Computed values

formula  space group  functional  average volume per atom [Å³/atom]
ThIrP  P63/mmc  DFT (r2SCAN)  20.0